First-principles data

Calculations on the (001) face of ScNiGa2 (space group Cmcm, orthorhombic) (Ga-terminated, with ScNi beneath) with r2SCAN meta-GGA yield an E_vac − EF of 4.4 eV.

Calculations on the (11-20) face of calcium iridate (space group P6322, hexagonal) (O-terminated, with 2 O beneath) with r2SCAN meta-GGA yield an E_vac − EF of 4.5 eV.

With r2SCAN meta-GGA, we obtain for the (001) face of TbPd2Si2 (space group I4/mmm, tetragonal) (Tb-terminated, with Si beneath) an E_vac − EF of 2.9 eV.

Calculations on the (101) face of Ti6In2N (space group P4/mmm, tetragonal) (TiIn-terminated, with Ti2N beneath) with r2SCAN meta-GGA yield an E_vac − EF of 3.9 eV.

Calculations on the (010) face of Ag2Mn3V3O12 (space group C2/c, monoclinic) (terminated by AgO2 (out of Ag4O4), with 2 O beneath) with r2SCAN meta-GGA yield an E_vac − EF of 6.1 eV.

With r2SCAN meta-GGA, we obtain for the (0001) surface of DyZn5 (space group P6/mmm) (ending in DyZn2 over 3 Zn) an E_vac − EF of 4.3 eV.

With r2SCAN meta-GGA, we obtain for the (10-11) surface of TaRu7 (space group P-6m2) (ending in half a plane of Ru over 2 Ru and TaRu) an E_vac − EF of 4.5 eV.

With r2SCAN meta-GGA, we obtain for the (010) face of Ba7Ge6 (space group Pnma, orthorhombic) (BaGe2-terminated, with Ba beneath) an E_vac − EF of 2.4 eV.

With r2SCAN meta-GGA, we obtain for the (10-10) surface of CaAgAs (space group P-62m) (ending in CaAgAs over Ag) an E_vac − EF of 3.1 eV.

With r2SCAN meta-GGA, we obtain for the (001) surface of LaCrAsO (space group P4/nmm) (ending in As over 2 Cr) an E_vac − EF of 5.1 eV.

With r2SCAN meta-GGA, we obtain for the (110) face of perovskite-type YRh3B (space group Pm-3m, cubic) (terminated by 2 Rh, with YRhB beneath) an E_vac − EF of 4.1 eV.

Measurements on Fe (γ, Fm-3m) find a work function of 4.31 eV (thermionic). With r2SCAN meta-GGA, we obtain for the (110) face of fcc iron (Fe-terminated, with Fe beneath) an E_vac − EF of 3.9 eV.

Calculations on the (0001) face of 6H-barium ruthenate (space group P63/mmc, hexagonal) (Ru-terminated, with 3 O beneath) with r2SCAN meta-GGA yield an E_vac − EF of 4.2 eV.

When Fe3O4 (magnetite, Fd-3m) is measured, the work function is 5.2 eV (approximate value). With r2SCAN meta-GGA, we obtain for the (311) face of inverse spinel ferroferric oxide (Fe-terminated, with 4 O beneath) an E_vac − EF of 4.5 eV.

With r2SCAN meta-GGA, we obtain for the (100) face of Zr4NiP (space group P4/mcc, tetragonal) (Zr-terminated, with P beneath) an E_vac − EF of 2.9 eV.

With r2SCAN meta-GGA, we obtain for the (001) face of K2NiF4-type distrontium ruthenate (O-terminated, with Sr beneath) an E_vac − EF of 2.4 eV.